DFT results

| compound | space group | method | powder-averaged static d [pm/V] | largest static d for like polarisations [pm/V] |
|---|---|---|---|---|
| NbO2I | Ama2 | r2SCAN, static, by perturbation theory | 15.87 | 34.37 |